First-principles data

crystal, space group, theory, K_0 [GPa]
monoclinic ruthenium iridium nickel silicide RuIr2NiSi8, #10, PET-OMat-S (machine-learned potential), 164
tetragonal cesium calcium arsenide Cs5Ca2As3, #139, PET-MAD-S 1.6+D3(BJ) (machine-learned potential), 22